Computed values

DFT (r2SCAN) run on NiSi (space group #62), added Cl atom, occupying a Si site after displacing its Si atom (remark: not checked against measurements; a lower pair with a displaced host atom isn't counted) finished: formation energy relative to the most stable Cl site in the extreme Ni-rich limit, where a native defect has zero formation energy = 3.33 eV, formation energy relative to the most stable Cl site in the extreme Si-rich limit, where a native defect has zero formation energy = 1.65 eV, formation energy relative to the most stable Cl site, at the midpoint of the chemical potential range = 2.28 eV